Simulation summary

A freestanding sheet of Sn2PtS3Se3 was studied in HSE06@PBE (remark: doubtful), where its EA equals 4.39 eV.